Calculated properties

At the DFT-PBEsol level, Ti2CdSi (Pmmm) shows a longest distance from Cd to its first shell of neighbours of 2.929 Å.
At the DFT-PBEsol level, wurtzite gallium nitride (biaxial ε∥ = +1%, (0001) plane) shows a lattice constant a of 3.214 Å, a lattice constant c of 5.159 Å, a density of 6.027 g/cm³, a mean distance to the nearest neighbour of 1.956 Å, a shortest distance from Ga to its first shell of neighbours of 1.956 Å and a longest distance from Ga to its first shell of neighbours of 1.957 Å. Experimentally, unstrained GaN (P63mc) has a density of 6.1 g/cm³ (298 K). Experimentally, unstrained GaN (α, P63mc) has a = 3.189, c = 5.184 Å.
At the DFT-PBEsol level, YGe3 (Cmcm) (biaxial ε∥ = -3%, (001) plane) shows a density of states within about 0.2 eV of the Fermi level of 0.302 states/eV per atom, an energy relative to the unstrained cell of 17.09 meV/atom and a mean in-plane stress, positive in tension of -4.808 GPa.
According to CHGNet 0.3.0 (machine-learned potential), Y3GaN4 (Cmmm) has a volume of 13.7 Å³ per atom.